Simulation summary

Sn5GeSi4 (Cm), neutral Ge interstitial, 30-atom cell, from the pure elements by PET-MAD-S 1.6 (machine-learned potential) -> defect formation energy 2.66 eV
Ta₃ReSe₈ (Imm2), neutral Va_Se (site 3 of 4), 24-atom supercell, elemental reference states by rVV10 -> defect formation energy 2.38 eV
MgInBi (F4̄3m), neutral Va_In, 24-atom supercell, elemental reference states by SCAN (remark: doubtful: it includes the strain energy of another functional's geometry) -> defect formation energy 0.67 eV
ordered In₀.₂₅Al₀.₇₅P₀.₂₅As₀.₇₅ (P3m1), neutral Hᵢ, 48-atom supercell, elemental reference states by DFT-LDA (remark: doubtful: it includes the strain energy of another functional's geometry) -> defect formation energy 1.47 eV
In3Ga5As8 (P1), neutral In vacancy (site 3 of 3), 32-atom cell, from the pure elements by r2SCAN meta-GGA (remark: doubtful) -> defect formation energy 3.58 eV
Ba3Mg2In7 (C2/m), neutral In vacancy (7-fold site), 36-atom cell, from the pure elements by DFT (PBEsol) -> defect formation energy 1.08 eV
LaPtSbO₆ (P312), neutral Va_Sb, 54-atom supercell, elemental reference states by r2SCAN meta-GGA -> defect formation energy 10.81 eV
LiNbO3-type LiReO₃, neutral Va_Re, 40-atom supercell, elemental reference states by DFT (PBEsol) -> defect formation energy 0.84 eV